Simulation summary

- perovskite-type BaTiO₃ with 1 Ti and 1 vacancy, both on the Ba sublattice, per 8 formula units, most stable of the arrangements considered, mechanically free, symmetry Pm: GGA-PBEsol (remark: not checked against measurements) min. optical phonon freq. at Γ (39 atoms/cell, no NAC) 47 1/cm, highest optical phonon frequency at q = 0 (39-atom cell, no non-analytical correction) 828 1/cm
- anatase TiO₂ with 2 O replaced by N and 1 O vacancy per 8 f.u., energetically most favorable arrangement found, stress-free cell (C2/m): GGA-PBEsol (remark: not checked against measurements) min. optical phonon freq. at Γ (23 atoms/cell, no NAC) 49 1/cm, highest optical phonon frequency at q = 0 (23-atom cell, no non-analytical correction) 940 1/cm
- Sn-substituted perovskite BaTiO₃ (3 Sn on Ti sites per 8 formula units), one special quasirandom structure, stress-free, monoclinic Cm: GGA-PBEsol (remark: not checked against measurements) min. optical phonon freq. at Γ (40 atoms/cell, no NAC) 92 1/cm, highest optical phonon frequency at q = 0 (40-atom cell, no non-analytical correction) 770 1/cm
- perovskite SrTiO₃ supercell of 8 formula units with 1 Ti replaced by Zn and another 2 by Ta, lowest-energy configuration found, zero stress, space group P1: GGA-PBEsol (remark: not checked against measurements) min. optical phonon freq. at Γ (40 atoms/cell, no NAC) 29 1/cm, highest optical phonon frequency at q = 0 (40-atom cell, no non-analytical correction) 842 1/cm